Simulation summary

RuTa2 (space group Fmmm, no. 69) | vdW-DF3-opt2 | volume 16.4 Å^3/atom
Ga2In2PAs3 (space group P-4m2, no. 115), neutral indium vacancy, pure-element reservoirs, 32-atom supercell | DFT-LDA (remark: doubtful: it includes the strain energy of another functional's geometry) | energy of formation 3.65 eV
ScHfP2 (space group I41/amd), Y substituting for Hf, 1 in 8 | DFT (r2SCAN) | mean density of states in a window of roughly ±0.4 eV centred on EF 0.292 states/eV per atom
(001) RuMgO4 surface (space group P2_1/c, no. 14), 10.0 Å thin film | DFT (r2SCAN) | specific surface energy 1.13 J/m^2
GaTl3S4 (space group I422, no. 97) | DFT (PBEsol) (remark: doubtful: the cell and its end members may not have kept one structure) | energy relative to the composition-weighted average of TlS and GaS in their I4/mcm forms 150.7 meV per atom
GaNiTa (space group F-43m, no. 216), neutral gallium vacancy, pure-element reservoirs, 24-atom supercell | PET-OMat-S+D3(BJ) (machine-learned potential) | energy of formation 4.46 eV
InSc2N3 (space group Pmmm, no. 47) | HISS | theoretical widest DOS gap near the Fermi level EF 2.281 eV | theoretical energy gap between occupied and unoccupied states 2.281 eV
Cu2NiSr (space group R-3m, no. 166) | r2SCAN+rVV10 | formation enthalpy -0.01 eV per atom